compound	system	theory	remark	result
AlN(0001), with three F for every four top Al atoms	etch step *AlF + *N + HF(g) + HF(g) → *AlF-F + *N-H + HF(g) (HF splitting its H-F bond over AlF and N, with a second HF as the proton's relay), at a site with one N that starts bonded to Al at 1.91, Al at 1.93, Al at 1.94 and Al at 1.95 Å, 1.00 nm² cell	RPBE//r²SCAN+rVV10	not checked against measurements; other bonds change too; the polar slab has an unscreened field	energy of the separated products relative to the separated reactants -0.64 eV
β-Si3N4(0001) with 6.0 NH2 and 6.0 NH per nm²	etch step (*N)2SiF2 + HBr(g) → (*N)SiBrF2 + *NH (HBr breaking the Si-N back bond; once the site has reacted with 1 HF; the site also has a dative bond to *NH2), 1.50 nm² cell	rev-vdW-DF2//r²SCAN+rVV10	not checked against measurements; other bonds change too	best-site reaction energy, ΔE$_{r}$, with the separated reactants as the zero of energy -0.81 eV
CH$_{3}$OH* → CH$_{3}$* + OH* on CO-precovered Mo(110) (12.5 CO/nm²)	cell cross-section 1.12 nm^2	r²SCAN+rVV10//rev-vdW-DF2	not checked against measurements	ΔE$_{r}$ (each adsorbed species calculated separately) -1.13 eV
amorphous Ta3N5	reaction Ta-N + HBr → Ta-Br + H-N of one molecule with one Ta-N bond, at one 1.9 Å bond picked for a low transition state, with the attacked Ta bonded to 6 N, and the leaving N to 2 Ta at an angle of 145° to the bond	r²SCAN+rVV10	this method missed its lab check on reaction energies; a learned potential made the glass; other bonds change too; the search is unsure in glasses with a metal; the molecule splits at another bond first; the attacked bond doesn't fully break	reaction energy ΔE referenced to the isolated molecule and the bare glass, negative if favorable -0.04 eV
reaction MoBr* → Mo* + Br* on Mo/Si-terminated tetragonal MoSi2(110)	-	r²SCAN+rVV10//rev-vdW-DF2	this method puts whole depositions too far uphill	ΔE$_{r}$ (each adsorbed species calculated separately) 0.75 eV
hydroxylated monoclinic HfO$_{2}$(-111) surface with terminal and bridging OH densities of 2.3 and 2.3 nm⁻², respectively	reaction O-H* + O-Zr(NMe2)3* → (O)2Zr(NMe2)2* + HNMe2 (later ligand exchange; following O-H* + Zr(NMe2)4 → O-Zr(NMe2)3* + HNMe2; the grafted Zr is bonded to two O of the surface), periodic surface cell, 1.31 nm²	rev-vdW-DF2//r²SCAN+rVV10	not checked against measurements	ΔE$_{r}$ at the best site identified, products at infinite separation 0.89 eV
otherwise H-covered Ge(001)-2×1	reaction GeH2* → Ge* + H2(g) (elimination from an adsorbed fragment; the group's H leaves with one of its own H atoms) bridging neighbouring atoms of two dimers in one row (Ge and Ge), 2.56 nm² cell	r²SCAN+rVV10	not checked against measurements	reaction energy to the separated products 0.56 eV; ΔE$_{rxn}$ (adsorbed products, before desorption) 0.54 eV; desorption energy of the gaseous product 0.02 eV
CHCHCHCCHCH* → CHCHCCHCCH* + H* on Rh(100)	-	optB88-vdW//rev-vdW-DF2	not checked against measurements	ΔE$_{r}$ (each adsorbed species calculated separately) -0.15 eV
Pd(111) + 1.0 F nm⁻² (terrace)	etch step *Pd + *F → PdF(g) (the Pd is an adatom, and takes F from the terrace), 1.05 nm^2 surface supercell	rev-vdW-DF2//r²SCAN+rVV10	not checked against measurements; its electronic state is in doubt; the open-shell product is less sure	reaction energy to the separated products 2.53 eV; product desorption energy 2.74 eV
CCHCH$_{2}$O* → CH$_{2}$CHC* + O* on Pt(111)	-	rev-vdW-DF2	not checked against measurements	ΔE$_{r}$ (each adsorbed species calculated separately) -0.12 eV
α-cristobalite SiO$_{2}$(101) at a hydroxyl coverage of 4.9 nm⁻² (one OH per silanol Si)	reaction O-InMe2* + glycol → O-InMe(OCH2CH2OH)* + CH4 (co-reactant's ligand exchange; following O-H* + InMe3 → O-InMe2* + CH4; the grafted In is bonded to one O and one OH of the surface), slab area 1.63 nm² per cell	HSE06-D3(BJ)//r²SCAN+rVV10	not checked against measurements	energy of the separated products relative to the separated reactants -0.90 eV; net energy change from isolated reactants to isolated products at the most favorable site examined -1.33 eV; energy of reaction with all products still adsorbed, relative to the isolated reactants -1.11 eV; desorption energy of the gas-phase product 0.20 eV
reaction Al(acac)Cl2* → Al(acac)Cl* + Cl* on Al/Cu-terminated θ-CuAl2(101)	acac: acetylacetonate	r²SCAN+rVV10//rev-vdW-DF2	this method puts whole depositions too far uphill	ΔE$_{r}$ (each adsorbed species calculated separately) -0.60 eV